First-principles data

Q: What does r2SCAN+rVV10 give for monoclinic C5H9NO [#14]?
A: The convex hull distance ΔE_hull is 107 meV atom⁻¹, the E_coh is 4.47 eV atom⁻¹ and the density is 1.36 g/cm^3.